DFT results

Compound & System & Theory & Remark & Result \\
\hline
the aqueous cleavage of the Si-N bond of Si(NH2)2(OH)-N(SiH3)2 (a cluster model of silicon nitride) by H2F3⁻ & 3 further explicit waters, etchant at 1 mol/L, associative path & ωB97M-V/C-PCM//B3LYP-D4 & this method missed its lab check; the vibrations don't confirm a saddle & TS3 free energy referenced to the free reactants (Si-F bond making, 25 °C) -6.6 kJ/mol \\
the aqueous cleavage of the Ti-O bond of Ti(OH)3-OSi(OH)3 (a cluster model of a silicate of Ti) by HCl & 3 further explicit waters, etchant at 1 mol/L, its parts already together, a path on which the metal first binds the new group & r2SCAN-D4/SMD//B3LYP-D4 & this method missed its lab check; the vibrations don't confirm a saddle; includes the metal's uptake of water; the metal may hold too few waters; forms with a further bridge, which can be much lower, were left out & ΔG(TS3, Ti–O cleavage) vs. separated reactants at 25 °C 8.2 kJ/mol \\
cleavage of the Al–P bond by HF in water for the Al(OH)$_2$(H$_2$O)-PH$_2$ cluster model of AlP & extra explicit waters: 3, etchant: 1 M, path: new group binds to the metal first & LC-ωPBE-D3(BJ)/SMD//B3LYP-D4 & this method missed its lab check; no saddle was found, so a constrained structure stands in for it; includes the metal's uptake of water; the metal may hold too few waters & ΔG(TS3, Al–P cleavage) vs. separated reactants at 25 °C -96.0 kJ/mol \\